DFT results

## low-cristobalite SiO$_2$(101) (single-silanol coverage: 4.9 nm⁻²), band of the O-H stretch of hydrogen-bonded OH bonded to Si (the higher in wavenumber of 2 such; one mode per cell) at the reacting site after the step O-SiMe3* + ZrCp(NMe2)3 → O-Zr(C5H5)(NMe2)2* + SiMe3(NMe2) (earlier: SiMe3(NMe2) binds at O-H and loses NMe2 as HNMe2), cell covering 1.6 square nanometres
r2SCAN+rVV10 results
remark: such values missed their lab check in r2SCAN+rVV10; the product may have lower forms
harmonic frequency: 3532 cm-1
harmonic wavenumber with deuterium substituted for hydrogen: 2574 cm-1

## (0001) face of beta-Si$_3$N$_4$ carrying 6.0 NH$_2$ sites and 6.0 NH sites per nm², band of the rock of NH2 bonded to Si (one mode per cell) at the reacting site after the step N-H* + SiMe3Cl → N-SiMe3* + HCl, cell covering 1.5 square nanometres
DFT-PBEsol results
remark: such values missed their lab check in r2SCAN+rVV10; the product may have lower forms
harmonic frequency: 869 cm-1